Calculated properties

vdW-DF3-opt1 predicts that tetragonal Ta-W-Mo compound TaW3Mo2 [P4/mmm] has a DOS within ~0.4 eV of EF of 0.469 states/eV per atom.
r²SCAN+SOC gives the Al_Pt defect in cubic Mg-Hf-Pt-Zn compound MgHfPtZn [F-43m] (25% Al-doped) a DOS within ~0.4 eV of EF of 0.308 states/eV per atom.
rVV10 predicts that the neutral V_Se defect (site 2 of 4) in trigonal Hf2Se4TaTe2 [P3m1] (36-atom simulation cell) has a DOS within ~0.4 eV of EF of 0.473 states/eV per atom.
HSEsol gives Co substituting for Ni in Ca2Rh3Ni [R-3m] (1 in 4) a DOS within ~0.4 eV of EF of 0.354 states/eV per atom, a spin polarization P close to the Fermi level of -31.40 %, a total spin magnetic moment of the cell of 9.384 μ_B and a maximum spin magnetic moment on a single atom of 2.067 μ_B.
r2SCAN meta-GGA predicts that the Al_In defect (12-fold site) in tetragonal Y-Ag-In compound YAgIn5 [P4/mmm] (5% Al-doped) has a DOS within ~0.4 eV of EF of 0.387 states/eV per atom.
DFT (PBEsol) predicts that the C_B defect in hexagonal zirconium cobalt boride ZrCo3B2 [P6/mmm] (substituted fraction x = 1/12) has a DOS within ~0.4 eV of EF of 0.537 states/eV per atom.
r2SCAN meta-GGA gives Pt substituting for Cu in Zr2Cu2Si2AsP [P4mm] (1 in 8) a DOS within ~0.4 eV of EF of 0.165 states/eV per atom.
HSE12s predicts that the neutral Ar_i defect in monoclinic AsP5Y6 [C2/m] (36-atom simulation cell) has a DOS within ~0.4 eV of EF of 0.053 states/eV per atom.